First-principles data

With Stillinger-Weber (force field), we obtain for Cd$_3$HgSe$_4$ in #160 a lowest zone-center optical phonon frequency (negative if imaginary) of 40.79 1/cm.
With PBEsol, we obtain for Ti$_2$ZnSn in #139 a bulk modulus K of 121 GPa.